DFT results

Compound, Case, Functional, Remark, dNN(Ag–N) at q = -2 [angstrom], "Ag off-site displacement, q = -2 [angstrom]"
h-BN, Ag incorporated on the B sublattice (Ag_B), HSE06 hybrid DFT, this charge state isn't settled, 2.14, 1.09
wurtzite GaN, Ag incorporated on the Ga sublattice (Ag_Ga), HSE06 hybrid DFT, -, 2.21, 0.12